Computed values

| Crystal | Space group | Functional | D<sub>calc</sub> [g cm⁻³] |
|---|---|---|---|
| orthorhombic NaB<sub>3</sub>H<sub>8</sub> (sodium octahydrotriborate) | Pmmn, No. 59 | r2SCAN+rVV10 | 1.04 |